Simulation summary

With PW91, we obtain for Ag (space group Fm-3m) an electronic density of states near the Fermi level (within about 0.4 eV) of 0.276 states/eV per atom, a ħω_p (directional average) of 9.259 eV and a directionally averaged resistivity–mean free path product of 8.313 10⁻¹⁶ Ω m². As measured, it has a plasma energy of 8.81 eV.
Calculations on Pt_Rh in ThCr2Si2-type BaRh2As2 (25% Pt) with r2SCAN meta-GGA yield an a-axis lattice constant of 4.084 Å, a mean dopant-site bond length (CN = 4) of 2.502 Å and a change in cell volume per atom of 1.040 %.
With WC, we obtain for La4Y2O9 (space group C2/m) a cell volume per atom of 15.2 A^3/atom.
Calculations on Sb_Cd in ordered Mg0.5Cd0.5Se (space group P3m1, no. 156) (1 in 9) with DFT-LDA (remark: doubtful: the moment doesn't fit the electron count, so bands are partly filled on this k-mesh) yield a total spin magnetic moment of the cell of 0.750 μB and a largest local magnetic moment (spin contribution) of 0.384 μB.
With DFT (PBE), we obtain for the (100) surface of CeFeCoP2 (space group I-4m2) (3.7 Å film) (remark: doubtful) a WF of 4.46 eV.
With PET-MAD-S 1.6 (machine-learned potential), we obtain for the (11-20) face of strontium cadmium fluoride SrCdF4 (space group R-3m, no. 166) (5.9 Å film) a surface energy γ of 0.65 J m-2.
With PBEsol+D3(BJ), we obtain for the silver indium selenide AgInSe2 (space group P4/nmm, no. 129) an electronic density of states near the Fermi level (within about 0.2 eV) of 0.290 states/eV per atom.
With r2SCAN meta-GGA, we obtain for Al_Sn (site 2 of 6) in Sn6C5Ge (space group P3m1, no. 156) (1 in 18) a substitution energy E_sub of -2.11 eV.
With DFT (PBE), we obtain for GaAlBAs3 (space group P3m1, no. 156) an a-axis lattice constant of 3.829 Å and a c-axis lattice parameter of 19.25 Å.
Calculations on the (001) face of palladium telluride PdTe2 (space group Pa-3, no. 205) (6.6 Å film) with DFT (PBE) yield a surface energy γ of 0.19 J m-2.
With PBE+D3(BJ), we obtain for InSbTe3 (space group R3m, no. 160) a computed Eg of 0.00 eV.
Calculations on Sn3PbGe4Si4 (space group P1, no. 1) with DFT (PBE) (remark: doubtful: it includes the strain energy of another functional's geometry) yield an energy relative to the composition-weighted average of SnGeSi and PbGeSi in their Ima2 forms of 9.829 meV/atom.